Pt₂Si₃ [P-3m1, no. 164] by DFT-r2SCAN => V/N 16.1 Å³ per atom
GeSi₅ [P-3m1, no. 164], -1% strain applied along the [0001] axis by GFN1-xTB (tight binding) => electron effective mass m* 0.36 m₀
Cu₃Ni₃Hf₂ [R32, no. 155] by MACE-MPA-0 (machine-learned potential) => lowest Γ-point phonon frequency excluding acoustic modes (imaginary reported as negative) 59.04 cm-1
PtCoMnV [Pmmm, no. 47] by DFT-PBEsol (remark: doubtful) => N(E) within ~0.2 eV of E_F 0.707 states/eV per atom, average Fermi velocity 3.696 10⁵ m/s, DOS spin polarization near E_F -5.89 %, highest spin magnetic moment among all atomic sites 2.002 Bohr magnetons, magnetocrystalline anisotropy per atom (positive favours an easy axis over an easy plane) -0.187 meV per atom, E_MCA/V (easy axis positive) -2.470 MJ/m³
ReWZr2S8 [P3m1] by HSE06+D3(BJ) => N(E) within ~0.4 eV of E_F 0.248 states/eV per atom
Al₂Hf₆O [P-3m1, no. 164], using the Ti₆Al₂O cell parameters by DFT-r2SCAN => avg. NN distance r_NN 2.277 Å, mean radius of the first coordination shell around the hafnium site 2.122 Å
ZrAl₄GeS₁₀ [Amm2, no. 38] by DFT-PBEsol => enthalpy of formation -0.91 eV/atom
V5CrAs4 [P4/m] by DFT-PBE => magnetization M 0.28 Bohr magnetons per atom
In4Ge4Te3S [Pm] by evGW0@r2SCAN => calculated band gap E_g 0.63 eV
Fe₂NbSr₃O₉ [P-3m1, no. 164] by DFT-HSE06 (remark: doubtful: it includes the strain energy of another functional's geometry) => enthalpy of formation -2.48 eV/atom
Ba2CuInO3S [P4/nmm] by PET-OMAD-S (machine-learned potential) => V/N 17.4 Å³ per atom
ZnSbAs [P3m1, no. 156], (0001) in-plane biaxial strain of -4.5% by DFT (LDA) => V/N 19.7 Å³ per atom
InCuCo [I4mm, no. 107], pressurized to 4 GPa by DFT-HSE06 => V/N 13.6 Å³ per atom
Ir5Pt [Cmmm] by DFT (LDA) => N(E) within ~0.2 eV of E_F 1.045 states/eV per atom
Co₄NbTi₂Ge₄ [Immm, no. 71], +1.5% (010) biaxial strain, out-of-plane dimension fixed by BEEF-vdW => N(E) within ~0.4 eV of E_F 0.797 states/eV per atom
BaTaRhO6 [P312] by DFT-r2SCAN => G_VRH 33.64 GPa, polycrystalline Young's modulus (Hill) 90.30 GPa, elastic stiffness constant C11 188.5 GPa, elastic stiffness constant C12 100.2 GPa, elastic stiffness constant C13 60.57 GPa, elastic stiffness constant C33 101.8 GPa